At the r2SCAN+U level, PbMnO(BO3) in Pnma shows a net magnetic moment of 0.57 μB/atom.
According to r2SCAN, Al1 Be1 Ni1 in Pnma has a net magnetic moment of 0.00 μB/atom.
According to r2SCAN+rVV10, cesium copper trichloride in Pm-3m has a net magnetic moment of 0.00 μB/atom.
At the r2SCAN level, Ba5 In5 Pb1 in P-6m2 shows a net magnetic moment of 0.00 μB/atom.
According to r2SCAN+rVV10, Br4 S1 Tl6 in P4/mnc has a net magnetic moment of 0.00 μB/atom.
At the PBE level, strontium fluoroberyllate in P4/nbm shows a net magnetic moment of 0.00 μB/atom.
According to r2SCAN+rVV10, Mn1 O6 Pa2 in Immm has a net magnetic moment of 0.00 μB/atom.
According to PBE, Al1 Fe5 Si1 V1 in P4/nmm has a net magnetic moment of 0.51 μB/atom.
According to r2SCAN, Bi2 C1 Hg1 Ti2 in P6_3/mmc has a net magnetic moment of 0.00 μB/atom.
At the PBE level, lithium perchlorate in P-43m shows a net magnetic moment of 0.00 μB/atom.
At the r2SCAN+rVV10 level, Cs4IO(IO3)3 in P1 shows a net magnetic moment of 0.00 μB/atom.
According to r2SCAN+rVV10, KVOF3 in Cm has a net magnetic moment of 0.00 μB/atom.
At the r2SCAN level, TlWSbO6 in Ima2 shows a net magnetic moment of 0.00 μB/atom.
According to r2SCAN, MgGe2F6 in C2/c has a net magnetic moment of 0.00 μB/atom.
According to r2SCAN+rVV10, C1 Cl1 I1 Sc2 in P3m1 has a net magnetic moment of 0.00 μB/atom.
According to r2SCAN+U, Fe3 O10 P2 Zn1 in P2_1/m has a net magnetic moment of 0.00 μB/atom.
According to r2SCAN+rVV10, F4 N1 Re1 in I4 has a net magnetic moment of 0.00 μB/atom.
According to r2SCAN+U, Ba2CoO4 in P21/c has a net magnetic moment of 0.00 μB/atom.
At the r2SCAN level, Ga3 Rh1 in Cmcm shows a net magnetic moment of 0.00 μB/atom.
According to r2SCAN+rVV10, Mn1 Si1 Te2 in Pmn2_1 has a net magnetic moment of 0.00 μB/atom.
At the r2SCAN level, La7 Se8 in Fm-3m shows a net magnetic moment of 0.00 μB/atom.
According to r2SCAN, Ca1 Ir1 Li1 in F-43m has a net magnetic moment of 0.00 μB/atom.
According to PBE, silver selenide in Fd-3m has a net magnetic moment of 0.00 μB/atom.
According to r2SCAN, Rh1 Si1 Y1 in P4/nmm has a net magnetic moment of 0.10 μB/atom.
At the r2SCAN level, Ca1 F6 Mn1 Rb2 in Fm-3m shows a net magnetic moment of 0.50 μB/atom.
At the r2SCAN+U level, Br1 Cr1 Cs1 O3 in C2/m shows a net magnetic moment of 0.00 μB/atom.
At the r2SCAN+U level, Ca1 F5 Ni1 in P-1 shows a net magnetic moment of 0.00 μB/atom.
According to r2SCAN, Cl4 Cr1 Mn1 in Fdd2 has a net magnetic moment of 0.17 μB/atom.
At the r2SCAN level, 2H-PbI2 in P-3m1 shows a net magnetic moment of 0.00 μB/atom.
At the r2SCAN level, VFeRh in I4mm shows a net magnetic moment of 0.00 μB/atom.
At the r2SCAN level, Cu3 Fe1 O4 in P2_1/m shows a net magnetic moment of 0.00 μB/atom.
According to r2SCAN, C1 Co6 Mo6 in Fd-3m (remark: the magnetic order is undecided) has a net magnetic moment of 0.73 μB/atom.